AlH(CH3)2 adsorbed on Al-terminated γ-TiAl(110) precovered with 10.2 CH3 per nm², slab cell with a surface area of 1.37 nm² by r2SCAN+rVV10//rev-vdW-DF2 (remark: the same calculation in rev-vdW-DF2 missed its lab check on clean surfaces; the surface itself rearranges; an adsorbed state may be short-lived; it may split as it lands; the layer has a lower arrangement that the search missed; may include a further rebuilding of the surface; the slab's lower magnetic state isn't used; it binds differently on the clean surface) -> ΔE_ads relative to the clean surface (positive = weaker adsorption) 1.24 eV
zincblende InAs, Au_In center, neutral defect with 2 unpaired electrons, concentration 1 × 10²⁰ cm⁻³ by r2SCAN + T-matrix and Boltzmann transport (remark: this method missed its lab check; leaves out scattering by the defect's spin or reorientation; the host's gap nearly or wholly closes in this functional; sensitive to a small gap between the defect's levels) -> lattice thermal conductivity κ_L at 200 K 12.3 W/m-K, lattice thermal conductivity κ_L at 400 K 7.32 W/m-K, lattice thermal conductivity κ_L at 600 K 5.26 W/m-K